Calculated properties

Calculations on those unreacted O-H bonds that were held in place (5 per cell) around the step O-SiMe3* + SiH2(NEt2)2 → O-SiH2(NEt2)* + SiMe3(NEt2) (earlier: SiMe3(NMe2) binds at O-H and loses NMe2 as HNMe2) on SiO2(101) (α-cristobalite, 4.9 single silanols/nm²) (1.6 nm² supercell) with finite-field PBEsol (remark: not checked against measurements; each bond is taken as a local mode) yield a summed infrared intensity of their stretches (before the step, field normal to the surface) of 21 km/mol.